DFT results

We ran optB86b-vdW on AlBiO3 (#62) and found that its ΔE_f is -2.27 eV atom⁻¹. When As2SnV (#12) is calculated with r²SCAN+rVV10, the ΔE_f is -0.30 eV atom⁻¹. When InZr3N5 (P63/mmc) is calculated with DFT (r2SCAN), the ΔE_f is -1.16 eV atom⁻¹. When InMgO2 (#58) is calculated with DFT (r2SCAN), the ΔE_f is -2.11 eV atom⁻¹. We ran r²SCAN+U on Cr3Li4Nb2O16V3 (#8) and found that its ΔE_f is -2.60 eV atom⁻¹. When CrFe2NiB4 (Pmma) is calculated with DFT (r2SCAN), the ΔE_f is -0.30 eV atom⁻¹. We ran DFT (r2SCAN) on MgNb2RuSe6 (C2/m) and found that its ΔE_f is -0.91 eV atom⁻¹. When NaO6ReSi (#2) is calculated with DFT (r2SCAN), the ΔE_f is -2.28 eV atom⁻¹. When CuAlCrO4 (C2/c) is calculated with r²SCAN+U, the ΔE_f is -2.27 eV atom⁻¹. We ran DFT (r2SCAN) on GaSrTe4Y (#62) and found that its ΔE_f is -1.28 eV atom⁻¹. We ran DFT-PBEsol on Ge3Mn3TaTi2 (#38) and found that its ΔE_f is -0.48 eV atom⁻¹. When GaHf2O4 (P21/c) is calculated with DFT (r2SCAN), the ΔE_f is -3.15 eV atom⁻¹. We ran DFT (r2SCAN) on O10Y6 (#12) and found that its ΔE_f is -3.60 eV atom⁻¹. We ran r²SCAN+rVV10 on Hf2In2P2Se12 (#2) and found that its ΔE_f is -0.72 eV atom⁻¹. We ran r²SCAN+rVV10 on MgSb5 (#12) and found that its ΔE_f is 0.03 eV atom⁻¹. When LiMn2Pd3 (#123) is calculated with DFT (r2SCAN), the ΔE_f is -0.49 eV atom⁻¹. When Hf3P4 (P4/nmm) is calculated with r²SCAN+rVV10, the ΔE_f is -1.21 eV atom⁻¹. We ran DFT (r2SCAN) on B3Pd (#12) and found that its ΔE_f is 0.19 eV atom⁻¹. We ran DFT (r2SCAN) on OZn2 (#36) and found that its ΔE_f is -1.06 eV atom⁻¹. When Co5Ni4C (Immm) is calculated with DFT (r2SCAN), the ΔE_f is 0.13 eV atom⁻¹. We ran DFT (r2SCAN) on F6PdSr (#148) and found that its ΔE_f is -2.58 eV atom⁻¹. We ran DFT (r2SCAN) on Sc4CS3 (C2/m) and found that its ΔE_f is -1.88 eV atom⁻¹. When As4GeSn2 (#12) is calculated with r²SCAN+rVV10, the ΔE_f is -0.03 eV atom⁻¹. We ran r²SCAN+rVV10 on Bi5Ge2 (#164) and found that its ΔE_f is 0.10 eV atom⁻¹.